Relaxed structures from a DFT study of the etch step (*C)2(*CH)CH + H2O(g) → (*C)2(*CH)C(OH) + H2(g) (H2O replacing H) on diamond(100)-(2×1), with one H on each dimer atom

They can include metastable forms, forms that only their symmetry keeps from distorting, and reference structures, such as a clean host or a free molecule. Many lattices were held, and may come from another functional. Learned potentials proposed many of the starting structures, and made any amorphous part.

A slab (128 C, 34 H and 1 O atoms), relaxed in r2SCAN+rVV10 with the first 64 atoms held:
163
Lattice="10.0616 0 0 0 10.0616 0 0 0 25" pbc="T T F"
H 0 0.053 6.001
H 2.515 0.054 6
H 5.031 0.055 6
H 7.546 0.054 6
H 0 2.539 6.028
H 2.516 2.54 6.028
H 5.031 2.541 6.029
H 7.546 2.54 6.028
H 0 5.085 6
H 2.516 5.085 6
H 5.031 5.085 6.001
H 7.546 5.085 6
H 0 7.57 6.028
H 2.517 7.57 6.029
H 5.031 7.57 6.028
H 7.544 7.57 6.029
C 0 0.473 7.012
C 2.515 0.473 7.011
C 5.031 0.474 7.012
C 7.546 0.473 7.011
C 0 2.096 7.029
C 2.515 2.097 7.029
C 5.031 2.097 7.03
C 7.546 2.097 7.029
C 0 5.504 7.012
C 2.515 5.504 7.012
C 5.031 5.504 7.012
C 7.546 5.504 7.012
C 0 7.127 7.03
C 2.516 7.127 7.03
C 5.031 7.127 7.029
C 7.546 7.127 7.03
C 1.258 0.11 7.818
C 3.773 0.11 7.818
C 6.288 0.11 7.818
C 8.804 0.11 7.818
C 1.258 2.446 7.843
C 3.773 2.446 7.844
C 6.289 2.446 7.844
C 8.804 2.446 7.843
C 1.258 5.141 7.818
C 3.773 5.141 7.819
C 6.288 5.141 7.819
C 8.804 5.141 7.818
C 1.258 7.477 7.843
C 3.774 7.477 7.843
C 6.288 7.477 7.843
C 8.804 7.477 7.843
C 1.258 3.808 8.638
C 3.773 3.808 8.638
C 6.289 3.808 8.638
C 8.804 3.808 8.638
C 1.258 8.839 8.638
C 3.773 8.839 8.638
C 6.288 8.839 8.638
C 8.804 8.839 8.638
C 1.258 1.258 8.823
C 3.773 1.258 8.823
C 6.288 1.258 8.823
C 8.804 1.258 8.823
C 1.258 6.289 8.823
C 3.773 6.289 8.824
C 6.288 6.289 8.824
C 8.804 6.289 8.823
C 0 3.809 9.563
C 2.515 3.809 9.563
C 5.031 3.809 9.564
C 7.546 3.809 9.563
C 0 8.84 9.563
C 2.516 8.84 9.563
C 5.031 8.84 9.563
C 7.546 8.84 9.563
C 0 1.261 9.675
C 2.515 1.261 9.675
C 5.031 1.261 9.675
C 7.546 1.261 9.675
C 0 6.292 9.675
C 2.515 6.292 9.675
C 5.031 6.292 9.675
C 7.546 6.292 9.675
C 0 2.556 10.456
C 2.515 2.556 10.457
C 5.031 2.556 10.457
C 7.546 2.556 10.457
C 0 7.587 10.456
C 2.515 7.587 10.456
C 5.031 7.587 10.457
C 7.546 7.587 10.456
C 0 0.009 10.569
C 2.515 0.009 10.569
C 5.031 0.009 10.569
C 7.546 0.009 10.569
C 0 5.04 10.568
C 2.515 5.04 10.569
C 5.031 5.039 10.569
C 7.546 5.039 10.569
C 1.258 2.559 11.308
C 3.773 2.559 11.308
C 6.289 2.559 11.308
C 8.804 2.559 11.308
C 1.258 7.59 11.308
C 3.773 7.589 11.308
C 6.289 7.589 11.308
C 8.804 7.589 11.307
C 1.258 0.01 11.494
C 3.773 0.01 11.494
C 6.289 0.01 11.495
C 8.804 0.01 11.494
C 1.258 5.04 11.494
C 3.773 5.04 11.494
C 6.289 5.04 11.494
C 8.804 5.04 11.493
C 1.258 1.372 12.289
C 3.773 1.372 12.289
C 6.289 1.372 12.29
C 8.804 1.372 12.289
C 1.258 3.708 12.313
C 3.773 3.708 12.313
C 6.289 3.708 12.313
C 8.804 3.708 12.313
C 1.257 6.402 12.289
C 3.772 6.402 12.288
C 6.289 6.401 12.288
C 8.805 6.403 12.287
C 1.257 8.738 12.313
C 3.772 8.738 12.313
C 6.289 8.738 12.313
C 8.805 8.738 12.312
C 0 1.723 13.103
C 2.515 1.723 13.103
C 5.031 1.724 13.103
C 7.547 1.725 13.103
C 0 3.346 13.119
C 2.515 3.346 13.119
C 5.031 3.347 13.12
C 7.546 3.347 13.12
C 7.547 6.75 13.102
C -0.001 6.753 13.103
C 2.515 6.753 13.103
C 5.03 6.75 13.102
C 0 8.375 13.119
C 2.515 8.376 13.119
C 5.031 8.375 13.118
C 7.547 8.375 13.118
H 0 1.282 14.107
H 2.515 1.282 14.107
H 5.031 1.283 14.108
H 7.548 1.285 14.108
H 0 3.767 14.131
H 2.516 3.766 14.132
H 5.033 3.768 14.133
H 7.546 3.768 14.132
H 2.515 6.311 14.106
H 5.028 6.301 14.103
H 7.555 6.298 14.1
H 10.057 6.313 14.107
H 2.514 8.796 14.132
H 5.026 8.804 14.13
H 7.555 8.804 14.129
H 10.06 8.795 14.132
H 6.395 7.465 15.56
O 6.521 6.917 16.343
H 6.066 7.39 17.045

A slab (128 C, 32 H and 1 O atoms), relaxed in r2SCAN+rVV10 with the first 64 atoms held:
161
Lattice="10.0616 0 0 0 10.0616 0 0 0 25" pbc="T T F"
H 0 0.053 6.001
H 2.515 0.054 6
H 5.031 0.055 6
H 7.546 0.054 6
H 0 2.539 6.028
H 2.516 2.54 6.028
H 5.031 2.541 6.029
H 7.546 2.54 6.028
H 0 5.085 6
H 2.516 5.085 6
H 5.031 5.085 6.001
H 7.546 5.085 6
H 0 7.57 6.028
H 2.517 7.57 6.029
H 5.031 7.57 6.028
H 7.544 7.57 6.029
C 0 0.473 7.012
C 2.515 0.473 7.011
C 5.031 0.474 7.012
C 7.546 0.473 7.011
C 0 2.096 7.029
C 2.515 2.097 7.029
C 5.031 2.097 7.03
C 7.546 2.097 7.029
C 0 5.504 7.012
C 2.515 5.504 7.012
C 5.031 5.504 7.012
C 7.546 5.504 7.012
C 0 7.127 7.03
C 2.516 7.127 7.03
C 5.031 7.127 7.029
C 7.546 7.127 7.03
C 1.258 0.11 7.818
C 3.773 0.11 7.818
C 6.288 0.11 7.818
C 8.804 0.11 7.818
C 1.258 2.446 7.843
C 3.773 2.446 7.844
C 6.289 2.446 7.844
C 8.804 2.446 7.843
C 1.258 5.141 7.818
C 3.773 5.141 7.819
C 6.288 5.141 7.819
C 8.804 5.141 7.818
C 1.258 7.477 7.843
C 3.774 7.477 7.843
C 6.288 7.477 7.843
C 8.804 7.477 7.843
C 1.258 3.808 8.638
C 3.773 3.808 8.638
C 6.289 3.808 8.638
C 8.804 3.808 8.638
C 1.258 8.839 8.638
C 3.773 8.839 8.638
C 6.288 8.839 8.638
C 8.804 8.839 8.638
C 1.258 1.258 8.823
C 3.773 1.258 8.823
C 6.288 1.258 8.823
C 8.804 1.258 8.823
C 1.258 6.289 8.823
C 3.773 6.289 8.824
C 6.288 6.289 8.824
C 8.804 6.289 8.823
C 0 3.809 9.563
C 2.515 3.808 9.563
C 5.031 3.809 9.563
C 7.546 3.809 9.563
C 0 8.84 9.564
C 2.516 8.839 9.563
C 5.031 8.84 9.564
C 7.546 8.84 9.564
C 0 1.261 9.675
C 2.516 1.261 9.675
C 5.031 1.261 9.675
C 7.546 1.261 9.675
C 0 6.292 9.675
C 2.515 6.291 9.675
C 5.031 6.292 9.676
C 7.546 6.291 9.675
C 0 2.556 10.456
C 2.515 2.556 10.457
C 5.031 2.556 10.456
C 7.546 2.556 10.456
C -0.001 7.587 10.457
C 2.515 7.586 10.456
C 5.032 7.587 10.457
C 7.546 7.587 10.457
C -0.001 0.009 10.57
C 2.515 0.009 10.568
C 5.031 0.009 10.569
C 7.546 0.009 10.57
C 0.001 5.039 10.568
C 2.515 5.039 10.569
C 5.031 5.039 10.568
C 7.547 5.039 10.568
C 1.258 2.558 11.308
C 3.773 2.558 11.308
C 6.288 2.559 11.308
C 8.805 2.559 11.307
C 1.258 7.589 11.307
C 3.773 7.589 11.307
C 6.29 7.589 11.31
C 8.802 7.589 11.31
C 1.257 0.009 11.494
C 3.773 0.01 11.494
C 6.29 0.012 11.496
C 8.803 0.011 11.496
C 1.258 5.04 11.494
C 3.773 5.039 11.494
C 6.288 5.039 11.492
C 8.806 5.038 11.492
C 1.257 1.371 12.29
C 3.773 1.372 12.29
C 6.29 1.375 12.291
C 8.803 1.374 12.29
C 1.258 3.707 12.312
C 3.773 3.707 12.312
C 6.289 3.709 12.311
C 8.805 3.708 12.311
C 1.258 6.402 12.288
C 3.772 6.401 12.288
C 6.289 6.398 12.289
C 8.806 6.397 12.288
C 1.257 8.738 12.311
C 3.772 8.738 12.31
C 6.289 8.741 12.315
C 8.806 8.739 12.316
C -0.001 1.723 13.104
C 2.516 1.722 13.103
C 5.032 1.723 13.103
C 7.547 1.729 13.106
C 0 3.345 13.118
C 2.516 3.345 13.119
C 5.031 3.346 13.118
C 7.547 3.348 13.117
C 7.547 6.744 13.096
C 0.001 6.752 13.103
C 2.515 6.753 13.102
C 5.031 6.751 13.102
C 0.003 8.374 13.123
C 2.515 8.376 13.117
C 5.029 8.374 13.118
C 7.552 8.369 13.124
H 2.515 1.281 14.107
H 5.034 1.282 14.108
H 7.549 1.281 14.102
H 10.056 1.279 14.106
H -0.001 3.767 14.131
H 2.516 3.766 14.132
H 5.031 3.767 14.131
H 7.548 3.771 14.128
H 0 6.312 14.107
H 2.515 6.311 14.106
H 5.029 6.306 14.106
H 7.552 6.327 14.111
H 0 8.792 14.132
H 2.514 8.798 14.13
H 4.998 8.804 14.127
O 7.625 8.924 14.428
H 6.849 8.629 14.915

A slab (128 C, 32 H and 1 O atoms), relaxed in r2SCAN+rVV10 with the first 64 atoms held:
161
Lattice="10.0616 0 0 0 10.0616 0 0 0 25" pbc="T T F"
H 0 0.053 6.001
H 2.515 0.054 6
H 5.031 0.055 6
H 7.546 0.054 6
H 0 2.539 6.028
H 2.516 2.54 6.028
H 5.031 2.541 6.029
H 7.546 2.54 6.028
H 0 5.085 6
H 2.516 5.085 6
H 5.031 5.085 6.001
H 7.546 5.085 6
H 0 7.57 6.028
H 2.517 7.57 6.029
H 5.031 7.57 6.028
H 7.544 7.57 6.029
C 0 0.473 7.012
C 2.515 0.473 7.011
C 5.031 0.474 7.012
C 7.546 0.473 7.011
C 0 2.096 7.029
C 2.515 2.097 7.029
C 5.031 2.097 7.03
C 7.546 2.097 7.029
C 0 5.504 7.012
C 2.515 5.504 7.012
C 5.031 5.504 7.012
C 7.546 5.504 7.012
C 0 7.127 7.03
C 2.516 7.127 7.03
C 5.031 7.127 7.029
C 7.546 7.127 7.03
C 1.258 0.11 7.818
C 3.773 0.11 7.818
C 6.288 0.11 7.818
C 8.804 0.11 7.818
C 1.258 2.446 7.843
C 3.773 2.446 7.844
C 6.289 2.446 7.844
C 8.804 2.446 7.843
C 1.258 5.141 7.818
C 3.773 5.141 7.819
C 6.288 5.141 7.819
C 8.804 5.141 7.818
C 1.258 7.477 7.843
C 3.774 7.477 7.843
C 6.288 7.477 7.843
C 8.804 7.477 7.843
C 1.258 3.808 8.638
C 3.773 3.808 8.638
C 6.289 3.808 8.638
C 8.804 3.808 8.638
C 1.258 8.839 8.638
C 3.773 8.839 8.638
C 6.288 8.839 8.638
C 8.804 8.839 8.638
C 1.258 1.258 8.823
C 3.773 1.258 8.823
C 6.288 1.258 8.823
C 8.804 1.258 8.823
C 1.258 6.289 8.823
C 3.773 6.289 8.824
C 6.288 6.289 8.824
C 8.804 6.289 8.823
C 0 3.809 9.563
C 2.515 3.809 9.563
C 5.031 3.809 9.563
C 7.546 3.809 9.563
C 0 8.84 9.564
C 2.516 8.839 9.563
C 5.031 8.84 9.564
C 7.546 8.84 9.564
C 0 1.261 9.675
C 2.515 1.261 9.675
C 5.031 1.261 9.675
C 7.546 1.261 9.675
C 0 6.292 9.675
C 2.515 6.292 9.675
C 5.031 6.292 9.675
C 7.546 6.292 9.675
C 0 2.556 10.456
C 2.515 2.556 10.457
C 5.031 2.556 10.456
C 7.546 2.556 10.456
C 0 7.587 10.457
C 2.516 7.587 10.456
C 5.031 7.587 10.457
C 7.546 7.587 10.457
C 0 0.009 10.57
C 2.515 0.009 10.569
C 5.031 0.009 10.57
C 7.546 0.009 10.571
C 0.001 5.039 10.567
C 2.515 5.04 10.568
C 5.03 5.039 10.568
C 7.546 5.039 10.567
C 1.258 2.559 11.308
C 3.773 2.559 11.308
C 6.288 2.56 11.307
C 8.804 2.56 11.308
C 1.258 7.589 11.307
C 3.773 7.589 11.308
C 6.29 7.588 11.309
C 8.803 7.588 11.309
C 1.257 0.009 11.495
C 3.773 0.009 11.495
C 6.29 0.01 11.497
C 8.802 0.009 11.498
C 1.258 5.04 11.493
C 3.773 5.041 11.493
C 6.287 5.041 11.491
C 8.806 5.04 11.491
C 1.258 1.372 12.29
C 3.773 1.372 12.29
C 6.288 1.374 12.292
C 8.805 1.374 12.292
C 1.258 3.708 12.312
C 3.773 3.708 12.312
C 6.287 3.711 12.309
C 8.806 3.711 12.309
C 1.258 6.402 12.288
C 3.773 6.402 12.288
C 6.288 6.398 12.287
C 8.805 6.398 12.287
C 1.257 8.737 12.312
C 3.774 8.737 12.312
C 6.287 8.736 12.317
C 8.806 8.736 12.317
C 0.001 1.726 13.105
C 2.516 1.724 13.104
C 5.03 1.726 13.104
C 7.546 1.738 13.099
C 0 3.349 13.118
C 2.516 3.346 13.119
C 5.031 3.348 13.118
C 7.546 3.357 13.113
C 7.546 6.745 13.096
C 0.001 6.751 13.102
C 2.516 6.753 13.102
C 5.031 6.752 13.102
C 0.003 8.372 13.122
C 2.516 8.376 13.119
C 5.029 8.373 13.122
C 7.547 8.354 13.129
H 0.003 1.284 14.109
H 2.515 1.282 14.108
H 5.029 1.284 14.109
H 7.545 1.349 14.127
H 0 3.771 14.13
H 2.516 3.768 14.131
H 5.031 3.771 14.13
H 7.546 3.778 14.125
H 2.515 6.312 14.106
H 5.033 6.313 14.107
H 7.546 6.336 14.113
H 10.06 6.313 14.107
H 0.002 8.784 14.134
H 2.515 8.795 14.131
H 5.031 8.785 14.134
O 7.548 8.777 14.484
H 7.56 9.742 14.49

A slab (128 C, 32 H and 1 O atoms), relaxed in r2SCAN+rVV10 with the first 64 atoms held:
161
Lattice="10.0616 0 0 0 10.0616 0 0 0 25" pbc="T T F"
H 0 0.053 6.001
H 2.515 0.054 6
H 5.031 0.055 6
H 7.546 0.054 6
H 0 2.539 6.028
H 2.516 2.54 6.028
H 5.031 2.541 6.029
H 7.546 2.54 6.028
H 0 5.085 6
H 2.516 5.085 6
H 5.031 5.085 6.001
H 7.546 5.085 6
H 0 7.57 6.028
H 2.517 7.57 6.029
H 5.031 7.57 6.028
H 7.544 7.57 6.029
C 0 0.473 7.012
C 2.515 0.473 7.012
C 5.031 0.474 7.012
C 7.546 0.473 7.012
C 0 2.096 7.029
C 2.516 2.097 7.029
C 5.031 2.097 7.03
C 7.546 2.097 7.029
C 0 5.504 7.012
C 2.516 5.504 7.012
C 5.031 5.504 7.012
C 7.546 5.504 7.012
C 0 7.127 7.03
C 2.516 7.127 7.03
C 5.031 7.127 7.029
C 7.546 7.127 7.03
C 1.258 0.11 7.818
C 3.773 0.11 7.818
C 6.288 0.11 7.818
C 8.804 0.11 7.818
C 1.258 2.446 7.843
C 3.773 2.446 7.844
C 6.289 2.446 7.844
C 8.804 2.446 7.843
C 1.258 5.141 7.818
C 3.773 5.141 7.819
C 6.288 5.141 7.819
C 8.804 5.141 7.818
C 1.258 7.477 7.843
C 3.774 7.477 7.843
C 6.288 7.477 7.843
C 8.804 7.477 7.843
C 1.258 3.808 8.638
C 3.773 3.808 8.638
C 6.289 3.808 8.638
C 8.804 3.808 8.638
C 1.258 8.839 8.638
C 3.774 8.839 8.638
C 6.288 8.839 8.638
C 8.804 8.839 8.638
C 1.258 1.258 8.823
C 3.773 1.258 8.823
C 6.288 1.258 8.823
C 8.804 1.258 8.823
C 1.258 6.289 8.823
C 3.774 6.289 8.824
C 6.288 6.289 8.824
C 8.804 6.289 8.823
C 0 3.809 9.563
C 2.515 3.808 9.564
C 5.031 3.808 9.563
C 7.546 3.808 9.563
C 0 8.84 9.564
C 2.516 8.839 9.563
C 5.031 8.84 9.564
C 7.546 8.84 9.564
C 0 1.261 9.675
C 2.516 1.261 9.675
C 5.031 1.261 9.675
C 7.546 1.261 9.675
C 0 6.292 9.675
C 2.516 6.292 9.675
C 5.031 6.292 9.676
C 7.546 6.291 9.675
C 0 2.556 10.456
C 2.516 2.556 10.457
C 5.031 2.556 10.456
C 7.546 2.556 10.456
C -0.001 7.587 10.457
C 2.516 7.586 10.456
C 5.032 7.588 10.458
C 7.546 7.587 10.457
C 0 0.009 10.569
C 2.516 0.009 10.569
C 5.032 0.009 10.57
C 7.546 0.009 10.57
C 0.001 5.039 10.567
C 2.516 5.039 10.568
C 5.03 5.039 10.568
C 7.546 5.039 10.568
C 1.258 2.558 11.308
C 3.773 2.558 11.308
C 6.288 2.559 11.308
C 8.804 2.559 11.307
C 1.258 7.589 11.307
C 3.773 7.589 11.308
C 6.29 7.589 11.31
C 8.802 7.589 11.31
C 1.257 0.01 11.494
C 3.774 0.009 11.494
C 6.29 0.011 11.497
C 8.803 0.012 11.496
C 1.258 5.039 11.493
C 3.773 5.04 11.494
C 6.287 5.038 11.493
C 8.806 5.038 11.492
C 1.258 1.371 12.29
C 3.774 1.371 12.29
C 6.29 1.374 12.29
C 8.803 1.375 12.29
C 1.258 3.707 12.312
C 3.773 3.707 12.312
C 6.288 3.708 12.311
C 8.804 3.708 12.31
C 1.259 6.401 12.288
C 3.773 6.401 12.288
C 6.288 6.397 12.288
C 8.804 6.397 12.288
C 1.259 8.738 12.309
C 3.774 8.737 12.312
C 6.287 8.738 12.316
C 8.804 8.74 12.315
C -0.001 1.724 13.103
C 2.516 1.722 13.103
C 5.032 1.722 13.104
C 7.546 1.73 13.105
C 0 3.346 13.118
C 2.516 3.345 13.119
C 5.031 3.345 13.119
C 7.546 3.348 13.116
C 0 6.75 13.102
C 7.546 6.744 13.096
C 2.516 6.753 13.102
C 5.03 6.753 13.103
C 0.002 8.373 13.117
C 2.516 8.376 13.117
C 5.028 8.374 13.123
C 7.541 8.369 13.124
H 2.517 1.281 14.107
H 5.036 1.278 14.106
H 7.543 1.281 14.102
H 10.058 1.283 14.108
H -0.001 3.766 14.131
H 2.516 3.766 14.132
H 5.031 3.767 14.131
H 7.547 3.771 14.128
H 0.003 6.306 14.106
H 2.516 6.311 14.106
H 5.031 6.311 14.107
H 7.542 6.328 14.111
H 0.036 8.802 14.127
H 2.516 8.798 14.13
H 5.03 8.792 14.132
O 7.468 8.925 14.427
H 8.27 8.675 14.898

A slab (128 C, 32 H and 1 O atoms), relaxed in r2SCAN+rVV10 with the first 64 atoms held:
161
Lattice="10.0616 0 0 0 10.0616 0 0 0 25" pbc="T T F"
H 0 0.053 6.001
H 2.515 0.054 6
H 5.031 0.055 6
H 7.546 0.054 6
H 0 2.539 6.028
H 2.516 2.54 6.028
H 5.031 2.541 6.029
H 7.546 2.54 6.028
H 0 5.085 6
H 2.516 5.085 6
H 5.031 5.085 6.001
H 7.546 5.085 6
H 0 7.57 6.028
H 2.517 7.57 6.029
H 5.031 7.57 6.028
H 7.544 7.57 6.029
C 0 0.473 7.012
C 2.515 0.473 7.011
C 5.031 0.474 7.012
C 7.546 0.473 7.011
C 0 2.096 7.029
C 2.515 2.097 7.029
C 5.031 2.097 7.03
C 7.546 2.097 7.029
C 0 5.504 7.012
C 2.515 5.504 7.012
C 5.031 5.504 7.012
C 7.546 5.504 7.012
C 0 7.127 7.03
C 2.516 7.127 7.03
C 5.031 7.127 7.029
C 7.546 7.127 7.03
C 1.258 0.11 7.818
C 3.773 0.11 7.818
C 6.288 0.11 7.818
C 8.804 0.11 7.818
C 1.258 2.446 7.843
C 3.773 2.446 7.844
C 6.289 2.446 7.844
C 8.804 2.446 7.843
C 1.258 5.141 7.818
C 3.773 5.141 7.819
C 6.288 5.141 7.819
C 8.804 5.141 7.818
C 1.258 7.477 7.843
C 3.774 7.477 7.843
C 6.288 7.477 7.843
C 8.804 7.477 7.843
C 1.258 3.808 8.638
C 3.773 3.808 8.638
C 6.289 3.808 8.638
C 8.804 3.808 8.638
C 1.258 8.839 8.638
C 3.773 8.839 8.638
C 6.288 8.839 8.638
C 8.804 8.839 8.638
C 1.258 1.258 8.823
C 3.773 1.258 8.823
C 6.288 1.258 8.823
C 8.804 1.258 8.823
C 1.258 6.289 8.823
C 3.773 6.289 8.824
C 6.288 6.289 8.824
C 8.804 6.289 8.823
C 0 3.809 9.563
C 2.515 3.809 9.563
C 5.031 3.809 9.563
C 7.546 3.809 9.563
C 0 8.84 9.564
C 2.516 8.839 9.563
C 5.031 8.84 9.564
C 7.546 8.84 9.564
C 0 1.261 9.675
C 2.516 1.261 9.675
C 5.031 1.261 9.675
C 7.546 1.261 9.675
C 0 6.292 9.675
C 2.515 6.292 9.675
C 5.031 6.292 9.676
C 7.546 6.292 9.675
C 0 2.556 10.456
C 2.515 2.556 10.457
C 5.031 2.556 10.456
C 7.546 2.556 10.456
C -0.001 7.588 10.457
C 2.515 7.587 10.456
C 5.032 7.587 10.457
C 7.546 7.587 10.457
C -0.001 0.009 10.57
C 2.515 0.009 10.568
C 5.031 0.01 10.569
C 7.546 0.009 10.57
C 0.001 5.039 10.568
C 2.515 5.039 10.568
C 5.031 5.039 10.568
C 7.547 5.039 10.568
C 1.258 2.558 11.308
C 3.773 2.558 11.308
C 6.288 2.559 11.308
C 8.805 2.559 11.307
C 1.258 7.589 11.307
C 3.773 7.589 11.307
C 6.29 7.589 11.31
C 8.802 7.589 11.309
C 1.257 0.009 11.494
C 3.773 0.01 11.493
C 6.29 0.013 11.496
C 8.803 0.011 11.496
C 1.258 5.04 11.494
C 3.773 5.04 11.494
C 6.288 5.039 11.492
C 8.806 5.039 11.492
C 1.257 1.371 12.29
C 3.773 1.372 12.29
C 6.29 1.375 12.291
C 8.803 1.374 12.29
C 1.258 3.707 12.312
C 3.773 3.707 12.312
C 6.289 3.709 12.311
C 8.805 3.708 12.31
C 1.258 6.402 12.288
C 3.772 6.401 12.288
C 6.29 6.398 12.288
C 8.806 6.397 12.288
C 1.256 8.738 12.311
C 3.772 8.738 12.309
C 6.289 8.741 12.315
C 8.806 8.739 12.315
C -0.001 1.723 13.104
C 2.515 1.722 13.103
C 5.032 1.724 13.103
C 7.547 1.73 13.105
C 0 3.345 13.118
C 2.516 3.345 13.119
C 5.031 3.346 13.118
C 7.547 3.348 13.116
C 7.547 6.744 13.096
C 0.001 6.752 13.103
C 2.515 6.753 13.102
C 5.031 6.75 13.102
C 0.002 8.374 13.123
C 2.515 8.376 13.117
C 5.029 8.373 13.117
C 7.552 8.37 13.124
H 2.515 1.281 14.107
H 5.034 1.283 14.108
H 7.55 1.282 14.102
H 10.056 1.279 14.106
H -0.001 3.767 14.13
H 2.516 3.766 14.132
H 5.031 3.767 14.131
H 7.548 3.772 14.128
H 0 6.312 14.107
H 2.515 6.312 14.106
H 5.029 6.307 14.106
H 7.551 6.329 14.112
H 0 8.792 14.132
H 2.514 8.799 14.129
H 4.995 8.803 14.127
O 7.626 8.925 14.427
H 6.817 8.687 14.892
